Computed values

formula  space group  system  theory  remark  electron band mass [m_0]
orthorhombic BaCu2SnSe4  #40  -1% (001) biaxial strain  DFT (PBE)  -  0.12
tetragonal Pb2ZrTiO6  #123  -  DFT (PBEsol)  doubtful  0.75
tetragonal CaSnTi2O6  #99  -  DFT (PBEsol)  doubtful  0.83
Ge2STe  Cm  -2% biaxial strain in the (100) plane  DFT (PBEsol)  doubtful  0.17
triclinic La3Y3TaNbO14  #1  -1.6% (001) biaxial strain  SCAN  doubtful  1.90
half-Heusler TiNiSi  -  -  LAK  -  1.00
hexagonal LiZnSb  -  -  r2SCAN meta-GGA  doubtful  0.14
monoclinic ordered ZnSe0.5Te0.5  #6  -  SCAN  -  0.11
orthorhombic AlGa2P2As  #44  -  DFT (PBE)  -  0.11
trigonal Pb6S5Te  #156  -  DFT (PBE)  -  0.28
monoclinic Ti3N2O3  #8  +1% (010) biaxial strain  DFT (PBE)  -  0.88
ilmenite NaSbO3  R-3  +0.5% biaxial strain in the (0001) plane  r2SCAN meta-GGA  -  0.40
Ba2ZrTiO6  P4/mmm  +2% uniaxial strain along [001]  DFT (PBEsol)  -  0.60
InSe  -  nanosheet, biaxial strain ε_∥ = -0.75%  DFT-LDA  -  0.17
tetragonal ZrOS  #119  -  DFT (PBEsol)  doubtful: the gap is so narrow that the bands may be inverted  0.17
rhombohedral Hf2ZrGeO8  #160  -  DFT (PBE)  -  2.08